gaseous AsH2Cl, name: chloroarsine by B2GP-PLYP-D3(BJ)//ωB97X-D3(BJ) (remark: not checked against measurements) → IP_ad 9.78 eV, adiabatic electron affinity (EA_a) 0.85 eV, vertical detachment energy (VDE) of the anion 2.27 eV
gaseous CH2BrI, name: bromoiodomethane by PBE0-D3(BJ)//ωB97X-D3(BJ) (remark: not checked against measurements) → adiabatic ionization energy (AIE) including structural rearrangement of the cation 9.34 eV, adiabatic electron affinity EA_ad (anion fragments into a weakly bound complex) 1.16 eV, E(neutral) − E(anion) at the optimised anion geometry (weakly bound fragments) 3.18 eV
gaseous InH3(OMe2), name: (dimethyl ether)trihydridoindium by B2GP-PLYP-D3(BJ)//ωB97X-D3(BJ) (remark: not checked against measurements; DFT may falsely share the charge between the ion's pieces) → adiabatic ionization energy (AIE) including structural rearrangement of the cation 8.48 eV
gaseous Te, name: tellurium atom by ωB97M-V//ωB97X-D3(BJ) (remark: not checked against measurements) → IP_ad 8.99 eV
gaseous HfO, name: hafnium monoxide by ωB97M-V//ωB97X-D3(BJ) → IP_ad 7.98 eV
gaseous SiCl3, name: silicon trichloride by ωB97M-V//ωB97X-D3(BJ) → IP_ad 7.75 eV, adiabatic electron affinity (EA_a) 3.03 eV
gaseous PCl2Br, name: bromodichlorophosphine by B2GP-PLYP-D3(BJ)//ωB97X-D3(BJ) (remark: not checked against measurements) → IP_ad 9.53 eV, adiabatic electron affinity (EA_a) 1.50 eV, vertical detachment energy (VDE) of the anion 3.69 eV
gaseous CrO(OH), name: hydroxooxochromium by r2SCAN-D4//ωB97X-D3(BJ) (remark: not checked against measurements) → IP_ad 8.73 eV, vertical electron affinity 0.56 eV, adiabatic electron affinity (EA_a) 1.08 eV
gaseous GeBrI, name: bromoiodogermylene by CCSD(T)//ωB97X-D3(BJ) (remark: not checked against measurements) → IP_ad 9.25 eV, adiabatic electron affinity (EA_a) 1.78 eV
gaseous AlEtCl, name: chloro(ethyl)aluminium by r2SCAN-D4//ωB97X-D3(BJ) → IP_ad 6.97 eV
gaseous Sn(CH2tBu)Cl3, name: trichloro(neopentyl)tin by PBE0-D3(BJ)//ωB97X-D3(BJ) (remark: not checked against measurements; the ion is at best metastable) → IP_ad 9.47 eV
gaseous ZrCl(NEt2), name: chloro(diethylamido)zirconium by ωB97M-V//ωB97X-D3(BJ) (remark: not checked against measurements; a ground state's spin is unsure) → adiabatic ionization energy (AIE) including structural rearrangement of the cation 5.71 eV